{"formula": "ScNi2Si2", "sg": "I4/mmm", "xc": "r²SCAN", "compression modulus [GPa]": 155}
{"formula": "Na2HgS2", "sg": "Pbca", "xc": "r²SCAN", "E above hull [meV atom⁻¹]": 0.0, "atomisation energy per atom [eV atom⁻¹]": 2.63, "crystallographic density Dx [g cm⁻³]": 4.17, "formation enthalpy with spin-orbit coupling [eV atom⁻¹]": -0.939}
{"formula": "CuSc6S5", "sg": "C2/m", "xc": "r²SCAN", "CIELAB lightness L*": 77, "a*": 2, "yellowness (b*)": 21, "chroma in the CIE L*a*b* colour space": 21}
{"formula": "Yb4As2O", "sg": "I4/mmm", "xc": "r²SCAN", "As 4p PDOS per atom integrated over occupied states": 3.8, "centroid of the occupied As 4p PDOS (EF = 0) [eV]": -3.30, "O 2p PDOS per atom integrated over occupied states": 4.8, "centroid of the occupied O 2p PDOS (EF = 0) [eV]": -6.13}